First-principles data

Task: estimate the DFT-r2SCAN result for a ScBiTeO₆(0001) slab (P3̄1c) (top layer half a plane of Bi, then 3 O).
Answer: surface energy 0.66 J/m²

Task: estimate the r2SCAN with HSE06 band edges result for Al incorporated on the Si sublattice in SiO₂ (I4̄2d) (remark: further charges may be stable).
Answer: unpaired electrons (charge 0) 1 and unpaired electrons (charge -1) 0.00